r2SCAN meta-GGA gives PtSe (P42/mmc) a static dielectric constant of 16.